Simulation summary

crystal; space group; theory; result
SrIrNi; Imma, No. 74; PBEsol; "DOS within ~0.2 eV of E_F 0.714 states/eV per atom; polycrystalline shear modulus in the Voigt-Reuss-Hill approximation 53.74 GPa; aggregate Young's modulus Y (VRH) 141.3 GPa; Poisson's ratio (Voigt–Reuss–Hill average) 0.314; polycrystalline longitudinal elastic wave velocity v_l 4.287 km/s; transverse acoustic velocity v_T in polycrystalline form 2.231 km/s"
CaAu4Sb2; R-3m; HSE06; DOS within ~0.2 eV of E_F 0.151 states/eV per atom